DFT results

DFT (r2SCAN) predicts that interstitial Ni at the full screw dislocation core in GaAs [F-43m, no. 216] (Burgers vector 1/2⟨110⟩, line along ⟨110⟩, core structure: glide set, reconstructed with a double period, one defect per 16.0 Å of line) has a shortest bond length of Ni at the dislocation core in the 0 charge state of 2.24 Å, a Löwdin atomic charge of Ni at the dislocation core (defect charge state 0) of 0.56 e, a distance of the lowest-energy site from the dislocation core centre, charge state 0 of 0.9 Å and an excess Voronoi cell volume in the defect-free core at its preferred segregation site (charge state 0) of 5.4 %. rev-vdW-DF2 gives IrCl(CO)3 adsorbed on Si-terminated IrSi(011) (axes b < a < c) precovered with 7.6 Si per nm² (1.57 nm² cell) (remark: an adsorbed state may be short-lived; it may split as it lands) a shortest Ir-Si distance (adsorbate Ir, surface Si) of 2.49 Å, a shortest C-Si distance (adsorbate C, surface Si) of 1.89 Å, a shortest O-Si distance (adsorbate O, surface Si) of 1.72 Å, a shortest Cl-Si distance (adsorbate Cl, surface Si) of 2.46 Å, a longest Ir–C bond in the adsorbed species of 2.09 Å and a longest C–O bond in the adsorbed species of 1.44 Å. DD-PBE0 on HSE06 geometries gives Cr on Zr's site in monoclinic ZrO2 [P21/c] (charge -2, spin 2, about C1 symmetry, nucleus: Zr with 7 O at 2.05 to 2.32 Å, 3.52 Å from the atom with the most spin) (remark: not checked against measurements) a ⁹¹Zr nuclear quadrupole coupling constant (NQCC) of 23.4 MHz. r2SCAN molecular dynamics predicts that the recoil ejection of GaF from the surface of GaN (10-10) bearing one F on every topmost Ga atom and one H on every topmost N atom (11.17 eV of recoil energy imparted along the outward normal to the entire GaF moiety, attached via 3 Ga–N bonds with its Ga lying 1.60 Å beneath the topmost atom, 0.99 nm² simulation cell, 0 K, single run) has a strongest force attracting the GaF species back towards the surface of 5.38 eV/Å, an upward displacement of the GaF at maximum restoring force of 1.25 Å, an outgoing polar angle θ_out of GaF at the point of escape of 43 °, an in-plane COM kinetic energy of the outgoing GaF as it escapes the surface of 0.70 eV, an internal kinetic energy E_kin,int of GaF on clearing the surface of 0.00 eV and a slab kinetic energy as GaF clears the surface of 2.00 eV.